Compound & Theory & Result \\
\hline
{Ca8Lu4}[Hf8](Al12)O48:Ce & VASP (LDA) & a_host 12.242 angstrom; optical emission energy 2.878 eV \\
(Ca10Y2)(Ga6Mg2)(Si12)O48:Ce garnet & VASP (PBE) & a_host 12.135 angstrom; optical emission energy 2.344 eV; vibrational linewidth at 300 K 242 meV \\
(Ca8Lu4)(Mg4Sc3Al1)(Si12)O48:Ce garnet & PBEsol & a_host 12.029 angstrom \\
(Y9Lu3)(Ga8)(Al12)O48:Ce garnet & VASP (LDA) & a_host 11.976 angstrom; optical emission energy 2.456 eV; vibrational linewidth at 300 K 229 meV \\